We ran r2SCAN meta-GGA on Ir2Si (P63/mmc) (without spin polarization) and found that its computed bandgap energy is 0.00 eV. We ran HSE06 hybrid DFT on BiMg2ScO6 (R3) and found that its computed bandgap energy is 3.28 eV.